DFT results

Calculations on AlHf3N in Cmcm, orthorhombic with DFT-r2SCAN yield a root-mean-square Fermi velocity of 4.62 10⁵ m/s, a plasma frequency along a of 5.62 eV, a plasma frequency along b of 1.84 eV and a plasma frequency along c of 3.39 eV.